Simulation summary

Crystal	Symmetry	Theory	Theoretical band gap E_g [eV]
ZrSi2C3	No. 44	HSE	1.1